Within PBEsol, hexagonal Be1 Hf1 Si1 (P6_3/mmc) is found to have a net magnetic moment μ of 0.00 μB/atom. Within r²SCAN, the (101) orthorhombic Ni2 Pt1 surface (Immm) is found to have a specific surface energy of 1.81 J m⁻². orthorhombic In1 Na1 Sb2 (Pca2_1) was studied in r²SCAN+rVV10, where its theoretical energy band gap equals 1.04 eV. Pd2Cu5Be5 (P-3m1) was studied in r²SCAN, where its ratio of the second-largest to the largest principal plasma energy equals 1, its flat-surface absorptance averaged over the solar spectrum equals 16 %, its daylight transmittance at a film thickness of 10 nm equals 51 %, its quasi-static Q_LSPR (−ε1/ε2) at 532 nm equals 1.74, its reflectance R at λ = 532 nm equals 73 % and its polarization contrast in reflectance at 532 nm equals 4 points. Within Boltzmann equation in PET-OMat, on a structure that the potential relaxed and DFT didn't, HgNiO2 (R-3m) (temperature: 300) is found to have a mean lattice thermal conductivity κL at 300 K (BTE, machine learning potential) of 18.75 W/mK, a κL along the highest-κL direction (BTE, MLIP, 300 K) of 28.27 W/mK, a lattice thermal conductivity along the least conductive direction at 300 K (BTE, machine-learned potential) of 13.99 W/mK, a highest-to-lowest directional ratio of lattice thermal conductivity κl at 300 K obtained by solving the BTE with a machine learning potential (MLP) of 2.02, a Tr(κL)/3 of the isotope-pure crystal at 300 K from the phonon Boltzmann equation with an ML interatomic potential of 19.19 W/mK and a mean ratio of phonon linewidth to phonon frequency at 300 K from the Boltzmann equation with MLIP force constants of 1.61 %. Within HSE06, monoclinic Ga1 K1 Te2 (C2/c) is found to have a theoretical minimum direct band gap of 2.12 eV. monoclinic Al1 F5 Li1 Rb1 (C2/c) was studied in the Bethe-Salpeter equation for an X-ray absorption spectrum (on r²SCAN's bands), where its BSE absorption cross-section at the first Li K-edge peak equals 9.60 Mb. orthorhombic Ge1 O5 Rb1 Sb1 (Pna2_1) was studied in G0W0 with spin-orbit coupling, where its theoretical energy band gap equals 5.27 eV. Within G0W0@r²SCAN, Ba2BiMgO6 (Fm-3m) is found to have a G0W0 band narrowing at the Fermi level (r2SCAN starting point) of 10 %, a r2SCAN+G0W0 occupied QP bandwidth of 2.85 eV and a Z(EF) from r2SCAN-based G0W0 of 0.45. monoclinic Fe1 Li2 Ni1 O4 (P2/m) was studied in r²SCAN+U, where its theoretical energy band gap equals 0.00 eV. Experiment gives GeS (orthorhombic, Pnma) a formation enthalpy of -69 kJ/mol. Within HSEsol, hexagonal GeS (germanium(II) sulfide) (P6_3mc) is found to have a formation energy of -0.18 eV atom⁻¹. tetragonal Ag1 In1 Mg2 (P4/mmm) was studied in r²SCAN, where its compression modulus equals 54 GPa. triclinic Cu1 F6 Pt1 (P-1) was studied in r²SCAN+U, where its atomic volume equals 12.1 Å3/atom. Within r²SCAN, PtSi2 (Fm-3m) is found to have a density ρ of 8.71 g/cc, a decomposition energy ΔEd (compound minus competing phases) of 31 meV/atom, a crystal binding energy relative to isolated atoms of 5.43 eV atom⁻¹ and a total density of states (TDOS) at EF of 0.25 per eV per atom. Mg13GeO12 (R-3m) was studied in r²SCAN, where its width of the transparency window above the lowest plasmon equals 0.10 eV, its width of the photon-energy range with indefinite permittivity equals 1.34 eV, its C* equals 38, its color coordinate L* equals 55, its a* (redness/greenness) equals -5 and its CIELAB b* equals 37. Within r²SCAN, the (10-11) rhombohedral As3 Ga3 Si2 surface (R3m) (remark: may be polar) is found to have a specific surface energy of 1.08 J m⁻².